Computed values

r2SCAN meta-GGA predicts that the N-decorated coherent Rh(111)/Ru(0001) interface (one solute atom per 0.75 nm², matched at 1:1 surface cells, rotated by 0°, Ru strained by -0.6% and -0.6%) (remark: this method missed its lab check; an idealized interface, with no sites tried inside the Ru; the host has moments that may be an artifact; the conductor would break within itself first) has a Rice-Wang embrittlement energy per solute atom, signed negative for embrittlers and positive for cohesion enhancers, solute ending up on the Ru fracture surface of -2.79 eV and a W_sep(segregated) − W_sep(clean), solute on the Ru free surface of -0.60 J m⁻². PBEsol ΔSCF on r²SCAN geometries predicts that Mo in an interstitial position (Mo_i) in corundum (aluminum(III) oxide) (charge 0, atom: O with 4 Al at 1.85 to 2.16 Å and 1 Mo at 2.19 Å, 2.2 Å from the defect) (remark: such values missed their lab check) has an O 1s core-level shift relative to the perfect crystal of -0.29 eV. DD-r²SCAN gives a P dopant on an O site (P_O) in InGaZnO4 (indium gallium zinc oxide) in P2/m (with its cations ordered, on the O site with 3 In + 1 Zn neighbours at a mean 2.12 Å, net spin 1 μB at charge +4 and 0 μB at charge +3) (remark: it has rearranged away from the named sites; one charge is never the lowest (negative U); an unsure charge correction; such values missed their lab check) a classical (Franck-Condon) emission energy for radiative electron capture at charge +4 of 0.47 eV, a vertical optical ionization energy, electron to the conduction band, initial charge state +3 of 2.90 eV, a vertical luminescence energy for valence-band hole capture, initial defect charge +3 of 1.18 eV and a vertical valence-band-to-defect transition energy, initial charge +4 of 3.62 eV. binary-encounter-Bethe (BEB) theory on Hartree-Fock orbitals with an ωB97M-V threshold predicts that gaseous CoCl(NH2) (name: amidochlorocobalt) (remark: not checked against measurements; Hartree-Fock's electronic state may differ from DFT's) has a 10 eV total electron ionisation (EI) cross-section of 0.0340 Å², a 12 eV total electron ionisation (EI) cross-section of 0.277 Å², a 15 eV total electron ionisation (EI) cross-section of 1.38 Å², a 20 eV total electron ionisation (EI) cross-section of 3.26 Å², a 30 eV total electron ionisation (EI) cross-section of 5.83 Å² and a 50 eV total electron ionisation (EI) cross-section of 8.05 Å². CCSD(T)//ωB97X-D3(BJ) gives the formation of the ZrBr3⁺/Cl⁻ ion pair in electron collisions with free ZrClBr3 molecules (remark: not checked against measurements) a thermochemical onset at 0 K of 9.04 eV. r²SCAN+rVV10 predicts that anatase GeO2 (stress-free, space group I41/amd, the ideal anatase cell's axes a ≤ b) (remark: this method missed its lab check) has a soft-mode frequency (E ∥ a) of 322 cm-1, a wavenumber of the soft transverse optical phonon polarised along b of 322 cm-1, a polar soft-mode frequency ω_SM along c of 527 cm-1, a proportion of the ionic dielectric response along a arising from the soft phonon of 0.69, a soft-mode fraction of the ionic dielectric tensor component ε_ion,bb of 0.69 and a soft-mode fraction of the ionic dielectric tensor component ε_ion,cc of 1. ωB97M-V//ωB97X-D3(BJ) gives the gas-phase dissociation B(iPr)Cl2⁻ → BCl2 + iPr⁻ (remark: not checked against measurements) a reaction energy for dissociation at 0 K of 4.64 eV. r²SCAN ΔSCF on r²SCAN+rVV10 geometries predicts that a C atom (in C3H9AlNO; bonded to 3 H and C; one of 2 alike) of the adsorbed product of the step O-AlMe(OiPr)* + NH3 → O-Al(NH2)(OiPr)* + CH4 (earlier: AlMe2(OiPr) monomer binds at O-H and loses Me as CH4) on hydroxylated α-cristobalite SiO2(101) (single silanols, 4.9 OH/nm²) (coverage 0.61 per nm²) (remark: not checked against measurements; the product may have lower forms) has a C 1s binding energy shift relative to C bonded to 3 H and C in gas-phase AlMe2(OiPr) of -0.24 eV, an initial-state part of the C 1s shift (relative to C bonded to 3 H and C in gaseous AlMe2(OiPr)) of 0.45 eV and a final-state (screening) part of the C 1s shift (relative to C bonded to 3 H and C in gaseous AlMe2(OiPr)) of -0.69 eV. r²SCAN+rVV10 gives the etch step (*Si)2(*SiCl)GeCl + H(g) → (*Si)2GeHCl + *SiCl• (H• breaking the Ge-Si dimer bond, from the Ge side) on Si0.5Ge0.5(100)-(2×1) surface, each dimer atom capped by one Cl (at a site where one Ge atom starts bonded to Cl at 2.16, Si at 2.40, Si at 2.41, Si at 2.46 Å, 1.22 nm² cell) (remark: one random arrangement of the alloy; other bonds change too) a ZPE correction to the reaction energy (separated reactants → product) of 0.19 eV. r²SCAN+rVV10 gives a short-circuited Rh(111)/Hf0.5Zr0.5O2(111)/Rh(111) capacitor with the film in the ferroelectric Pca2_1 phase (6 cation planes thick, ordered alloy, fcc Rh strained to fit the film, abrupt single-domain model, polarization counted from cubic fluorite, polarized from bottom to top, with one O vacancy just under cation plane 3 from the bottom (by its place in the cubic fluorite), on a site that is fourfold in the bulk, one per 45 Å², neutral cell, planes counted from the interface that the polarization points away from) (remark: not checked against measurements) a shift of the local bands in cation layer 1 caused by the defect, measured from the Fermi energy of -0.14 eV, a shift of the local bands in cation layer 2 caused by the defect, measured from the Fermi energy of -0.24 eV, a shift of the local bands in cation layer 3 caused by the defect, measured from the Fermi energy of -0.23 eV, a shift of the local bands in cation layer 4 caused by the defect, measured from the Fermi energy of -0.26 eV, a shift of the local bands in cation layer 5 caused by the defect, measured from the Fermi energy of -0.14 eV and a shift of the local bands in cation layer 6 caused by the defect, measured from the Fermi energy of -0.03 eV. rev-vdW-DF2 gives an adlayer of N(CH3)2 on Mo(321) (1.11 nm² cell) an E_f/adsorbate (mean) at 6.3 per nm², gas references CH4, NH3 and H2 of 1.01 eV. ωB97M-V//ωB97X-D3(BJ) gives the gas-phase dissociation SiF4(NHMe2)⁺ (in loosely held pieces) → SiF3(NHMe2) + F⁺ (remark: not checked against measurements) a reaction energy for dissociation at 0 K of 15.75 eV. RPBE//r²SCAN+rVV10 predicts that the reaction BH3(g) → BH2* + H* (dissociative adsorption) at the two atoms of one dimer (bare Si and bare Si) on clean Si(001)-2×1, with one P atom in the nearest like top site that isn't bonded to the site (2.36 nm² cell) (remark: r2SCAN+rVV10 missed its lab check on barriers) has a transition-state energy relative to the adsorbed state of 0.06 eV, a transition-state energy relative to the separated reactants of -1.62 eV and a reverse reaction barrier of 0.06 eV. transition-state theory on optB88-vdW//r²SCAN+rVV10 predicts that tetrakis(ethylmethylamido)hafnium adsorbed on a full inhibitor layer of bis(dimethylamino)dimethylsilane (bound by SiMe2(NMe2)2 + H* → SiC4H12N* + C2H7N; 1.7 per nm²), less one molecule per cell, on amorphous HfO2 with 6.7 OH per nm² (1.19 nm² cell, gas at 10 Pa) (remark: not checked against measurements; crowded by its periodic images; one patch of a glass that a learned potential made; with estimated vibrations) has a log₁₀ of the equilibrium fractional surface coverage of the undissociated molecule at 250 °C, reactions excluded of -0.2. scalar-relativistic r²SCAN predicts that a pair of neutral Nb and In atoms in vacuum (lowest electronic state found, spin-unrestricted) has a spin-squared expectation value ⟨S²⟩ at 0.8 Å of 2.02, a spin-squared expectation value ⟨S²⟩ at 0.9 Å of 2.02, a spin-squared expectation value ⟨S²⟩ at 1 Å of 2.02, a spin-squared expectation value ⟨S²⟩ at 1.1 Å of 2.02, a spin-squared expectation value ⟨S²⟩ at 1.2 Å of 2.06 and a spin-squared expectation value ⟨S²⟩ at 1.3 Å of 2.08. GGA-PBEsol predicts that L12 NbZn3 in Pm-3m has a lattice parameter a of 3.878 Å. Measurements on it find a = 3.932 Å (Cu3Au type). r²SCAN-D4//ωB97X-D3(BJ) gives the gas-phase dissociation GaMe(nBu) → GaMe + nBu (remark: not checked against measurements) a bond cleavage energy at 0 K of 1.25 eV. ωB97X-D3(BJ) gives gaseous BCl(OH2)⁻ (doublet, anion of: aquachloroboron) (remark: the ion is at best metastable) a zero-point vibrational energy of 0.664 eV, a harmonic wavenumber of the lowest-frequency vibration of 43 cm-1 and a highest normal-mode frequency (harmonic) of 3891 cm-1. r2SCAN meta-GGA predicts that NbP (niobium monophosphide) in I41md has a Fermi-level density of states D(E_F) of the bulk crystal of 0.0450 states/(eV atom). HISS gives V_O near the SiO2/Si0.75Ge0.25(001) interface, Si0.75Ge0.25 strained to Si (3.0 Å into the amorphous SiO2 from interface 2, at a site bonded to 2 Si) (remark: one site in one model; shallow levels aren't counted) a stable charge state q for E_F anywhere in the Si0.75Ge0.25 band gap of 0.00 e. transition-state theory on rev-vdW-DF2 on r²SCAN+rVV10 geometries predicts that one Ar atom on free-standing monolayer h-BN with a six-atom hole (one ring) whose 6 rim atoms each carry one H (remark: not checked against measurements; rough, by a factor of ten or more; no tunnelling) has a log10 k (through-sheet barrier-crossing rate k in s⁻¹ per opening, from gas at 1 bar, 25 °C) of -20.4 and a log10 k (through-sheet barrier-crossing rate k in s⁻¹ per opening, from gas at 1 bar, 400 °C) of -5.6. r2SCAN meta-GGA gives an O atom (bonded to 2 In and 1 Ga at 1.81 to 2.24 Å) in a-InGaZnO (In:Ga:Zn = 4:2:3) (defect-free, quenched sample 4) (remark: such values missed their lab check; a learned potential made the glass) a ¹⁷O C_Q of 4.60 MHz and a quadrupole asymmetry parameter η of 0.68. harmonic transition-state theory on optB88-vdW//rev-vdW-DF2 gives the elementary step *Ni(tmeda)Cl2 + *Al(CH3)2 → *Ni(tmeda)Cl + *Al(CH3)2Cl on NiAl(110) (Al/Ni-terminated) (tmeda: tetramethylethylenediamine) (remark: the same calculation in rev-vdW-DF2 missed its lab check on barriers; only an estimate, as no saddle converged; further bonds break past the saddle) a 200 °C forward rate constant per site at unit coverages, log10(k/s⁻¹) of 11.4, a 300 °C forward rate constant per site at unit coverages, log10(k/s⁻¹) of 11.4, a 400 °C forward rate constant per site at unit coverages, log10(k/s⁻¹) of 11.3 and a log10 k_b (s⁻¹ per site, unit coverages) at 300 °C of 2.6. r²SCAN+rVV10//rev-vdW-DF2 predicts that splitting of an adsorbed CH species into atomic C and atomic H, both adsorbed on Ni(111) (remark: not checked against measurements) has a reaction energy relative to isolated adsorbed species, without coadsorbate interactions of 0.42 eV.